H-decorated B_C near the interface of SiO2 on 4H-SiC(11-20), distance 2.2 Å from interface 1 into 4H-SiC
functional: HISS
remark: one site in one model; a metastable level in HSE06; the passivant doesn't stay bonded at the defect; includes a wider rearrangement of the stack; its depth differs with its charge; the same calculation in HSE06 missed its lab check
ε(+2/+1) − E_VBM, 4H-SiC: 0.52 eV